Computed values

Compound & Case & Method & Remark & Result \\
\hline
amorphous In-Ga-Zn oxide (In:Ga:Zn = 5:1:3) & O atom (bonded to 2 In and 2 Zn; 3.29 Å from the defect) at an O vacancy holding two H (charge +2; as one H on metal and a hydroxyl; the missing O was bonded to 2 In and 1 Zn; nearest metals In at 2.0 Å, In at 2.1 Å, Zn at 2.3 Å, In at 3.2 Å and Zn at 3.3 Å) & r2SCAN & such values missed their lab check; a learned potential made the glass & C_Q(¹⁷O) 2.32 MHz; electric field gradient asymmetry parameter 0.74 \\
a-InGaZnO$_4$ (cooling rate 3 K/ps) & O atom (bonded to 1 In, 1 Ga and 1 Zn; 3.18 Å from the defect) at an O vacancy holding two H (charge +2; as one H on metal and a hydroxyl; the missing O was bonded to 3 In and 1 Zn; nearest metals In at 2.1 Å, In at 2.1 Å, In at 2.6 Å, Zn at 2.7 Å and Ga at 3.2 Å) & r2SCAN & such values missed their lab check; a learned potential made the glass & C_Q(¹⁷O) 4.37 MHz; electric field gradient asymmetry parameter 0.35 \\
amorphous In-Ga-Zn oxide (In:Ga:Zn = 1:1:2) & O atom (bonded to 2 Ga and 1 Zn; 2.77 Å from the defect) at interstitial H (charge -1; as a hydroxyl; nearest metals Zn at 2.4 Å, Ga at 2.6 Å, Ga at 2.7 Å, Zn at 3.0 Å and Ga at 3.0 Å) & r2SCAN & such values missed their lab check; a learned potential made the glass; metals trap two of the electrons, and in HSE06 such forms are almost never as stable as charge +1 & C_Q(¹⁷O) 5.40 MHz; electric field gradient asymmetry parameter 0.75 \\
non-crystalline Ga-Zn oxide of metal composition Ga:Zn = 1:2 & O atom (bonded to 1 Ga and 3 Zn; 3.41 Å from the defect) at an O vacancy (charge 0; the missing O was bonded to 1 Ga and 2 Zn; nearest metals Zn at 1.4 Å, Ga at 1.5 Å, Zn at 2.2 Å, Ga at 3.2 Å and Ga at 3.5 Å) & HSE06 on r2SCAN geometries & such values missed their lab check; a learned potential made the glass & C_Q(¹⁷O) 2.70 MHz \\
non-crystalline In–Ga–Zn oxide with [In]:[Ga]:[Zn] = 1:2:1 & O atom (bonded to 1 In, 1 Ga and 2 Zn at 1.88 to 2.39 Å), melt-quench model no. 2, without defects & HSE06 on r2SCAN geometries & such values missed their lab check; a learned potential made the glass; the sign means little, as η is near 1 & C_Q(¹⁷O) -2.28 MHz \\
amorphous In-Ga-Zn oxide (In:Ga:Zn = 3:1:2) & O atom (bonded to 3 In and 1 Zn at 2.02 to 2.26 Å) (the 3rd highest in coupling of 3 such), defect-free, quenched sample 4 & HSE06 on r2SCAN geometries & such values missed their lab check; a learned potential made the glass & C_Q(¹⁷O) -2.28 MHz \\
non-crystalline In-Zn oxide of metal composition In:Zn = 1:5 & O atom (bonded to 4 Zn; 3.00 Å from the defect) (the lower in coupling of 2 such) at interstitial H (charge -1; as a hydroxyl; nearest metals Zn at 2.3 Å, Zn at 2.3 Å, In at 2.5 Å, Zn at 2.6 Å and Zn at 2.6 Å) & r2SCAN & such values missed their lab check; a learned potential made the glass; it may ionize in a larger cell; metals trap two of the electrons, and in HSE06 such forms are almost never as stable as charge +1; includes a lasting rearrangement of the glass & C_Q(¹⁷O) 0.64 MHz; electric field gradient asymmetry parameter 0.88 \\
non-crystalline In-Ga oxide of metal composition In:Ga = 1:1 & O atom (bonded to 3 In and 1 Ga; 3.62 Å from the defect) at an O vacancy holding two H (charge +2; as one H on metal and a hydroxyl; the missing O was bonded to 2 In and 1 Ga; nearest metals Ga at 1.9 Å, In at 2.3 Å, In at 2.3 Å, Ga at 3.6 Å and In at 3.7 Å) & LAK on r2SCAN geometries & such values missed their lab check; a learned potential made the glass & C_Q(¹⁷O) 2.11 MHz \\
amorphous Ga-Zn oxide (Ga:Zn = 5:1) & O atom (bonded to 2 Ga and 1 Zn; 2.82 Å from the defect) at an O vacancy (charge +2; the missing O was bonded to 1 Ga and 2 Zn; nearest metals Ga at 2.3 Å, Zn at 2.9 Å, Ga at 2.9 Å, Zn at 2.9 Å and Ga at 3.3 Å) & r2SCAN & such values missed their lab check; a learned potential made the glass; the sign means little, as η is near 1 & C_Q(¹⁷O) 4.66 MHz; electric field gradient asymmetry parameter 0.93 \\
non-crystalline In–Ga–Zn oxide with [In]:[Ga]:[Zn] = 2:1:1 & O atom (bonded to 1 In, 1 Ga and 1 Zn at 1.82 to 2.15 Å), melt-quench model no. 1, without defects & r2SCAN with semicore states & such values missed their lab check; a learned potential made the glass & C_Q(¹⁷O) 3.76 MHz \\
non-crystalline In–Ga–Zn oxide with [In]:[Ga]:[Zn] = 1:3:6 & O atom (bonded to 1 Ga and 2 Zn; 3.70 Å from the defect) at an O vacancy (charge +2; the missing O was bonded to 1 In and 2 Zn; nearest metals In at 2.1 Å, Zn at 2.3 Å, Zn at 3.0 Å, Ga at 3.3 Å and Zn at 3.4 Å) & LAK on r2SCAN geometries & such values missed their lab check; a learned potential made the glass & C_Q(¹⁷O) 6.12 MHz \\
non-crystalline In–Ga–Zn oxide with [In]:[Ga]:[Zn] = 2:1:2 & O atom (bonded to 1 In and 3 Zn at 1.95 to 2.17 Å), melt-quench model no. 3, without defects & HSE06 on r2SCAN geometries & such values missed their lab check; a learned potential made the glass & C_Q(¹⁷O) 1.18 MHz \\